stannite silver zinc tin sulfide was studied in hybrid DFT (HSE06), where its lattice constant a equals 5.516 Å and its lattice constant c equals 12.22 Å. In experiments on Ag2ZnSnS4 (I-42m), a = 5.786, c = 10.829 Å (pirquitasite, stannite type).

Within hybrid DFT (HSE06), hexagonal BaCdOS(112̄0) surface [P6₃mc, no. 186] (6.3 Å slab) is found to have an electron affinity of 2.18 eV.